Computed values

| formula | case | functional | remark | average Cu–O(phosphoryl) bond length [Å] | average Cu–O_w bond distance [Å] | number of H-bonds donated to outer-shell waters | number of H-bonds accepted by the solute from the outer waters |
|---|---|---|---|---|---|---|---|
| aqueous [Cu(H2PO4)3(H2O)2]⁻ ion | square pyramidal, doublet, ligand bound by 3 phosphoryl O, protonated at phosphoryl O ×6; ligand, in any protonation state: phosphate | B3LYP-D4/C-PCM with 12 explicit outer waters | a species may have a lower form | 2.063 | 2.010 | 6 | 9 |